We ran vdW-DF2 on Ge incorporated on the As sublattice (Ge_As) (site 1 of 4) in Ga2NAs (space group P3m1) (25% Ge) and found that its mean density of states in a window of roughly ±0.4 eV centred on EF is 0.147 states/eV per atom. When Sr incorporated on the Ba sublattice (Sr_Ba) in MgCu2-type Rh2Ba (1 in 8) is calculated with PBEsol, the mean density of states in a window of roughly ±0.4 eV centred on EF is 1.276 states/eV per atom. We ran r2SCAN on Sn incorporated on the W sublattice (Sn_W) in WNbCN (space group P3m1) (1 in 9) and found that its mean density of states in a window of roughly ±0.4 eV centred on EF is 0.311 states/eV per atom. We ran PBE on Ni2Pt3Co3 (space group R3m) and found that its mean density of states in a window of roughly ±0.4 eV centred on EF is 1.254 states/eV per atom, its spin polarization around the Fermi energy is -60.25 % and its max. atomic spin moment ms is 1.983 μ_B.